Simulation summary

compound  system  functional  remark  net growth per cycle of ruthenium at a deposition temperature of 200 °C [atoms/nm²]  net growth per cycle of ruthenium at a deposition temperature of 300 °C [atoms/nm²]  net growth per cycle of ruthenium at a deposition temperature of 400 °C [atoms/nm²]
thermal ALD of Ru on Ru(0001) from Ru(acac)3, then SiH(CH3)3  doses: 10 Pa for 2 s then 100 Pa for 10 s, with 5 s purges, acac: acetylacetonate  a mean-field microkinetic model on r2SCAN+rVV10//rev-vdW-DF2 (worse than guessing on published processes)  this model missed its lab check; the model has no sink for the precursor's carbon, so any that stays limits growth; no growth of Ru, with solid C favoured; that may be false, as this functional puts deposition too far uphill  0.00  0.00  0.00